First-principles data

compound	case	functional	magnitude of the imaginary frequency [cm-1]	total Hirshfeld charge on the first reactant's atoms [e]
transition state for the gas-phase protolysis reaction BBr(OH)<sub>2</sub> + H<sub>2</sub>O → B(OH)<sub>3</sub> + HBr	singlet path	ωB97X-D3(BJ)	308	-0.26